DFT results

Cd3SCl4 (R3m) by r2SCAN+D4 → average volume per atom 23.9 A^3/atom
Bi2SnS4 (R-3m) by r2SCAN+rVV10 → average volume per atom 25.6 A^3/atom